First-principles data

trigonal Al₅InN₆ [P31m, #157], (0001) in-plane biaxial strain of +1.5% by PET-OMAD-S (machine-learned potential) -> mean atomic volume 11.4 Å^3/atom
monoclinic ordered In₀.₅Ga₀.₅P₀.₂₅As₀.₇₅ [Pm, #6] by PET-OMat-S (machine-learned potential) -> mean atomic volume 25.8 Å^3/atom
hexagonal Ti₃W₃SiGe₂ [P6̄2m, #189] by DFT-r2SCAN -> mean atomic volume 15.4 Å^3/atom
trigonal TiTa₅Al₂C₄ [P3m1, #156], uniaxially strained by -0.8% along [112̄0] by DFT (LDA) -> mean atomic volume 12.7 Å^3/atom